First-principles data

Task: estimate the DFT-r2SCAN result for an O atom (bonded to 2 In and 1 Ga at 1.89 to 2.14 Å) in low-density amorphous InGaZnO₄ (5.24 g/cm³) (sample 1, generated by quenching, no defect introduced) (remark: such values missed their lab check; a learned potential made the glass).
Answer: oxygen-17 quadrupolar coupling C_Q 4.84 MHz and EFG asymmetry parameter η 0.37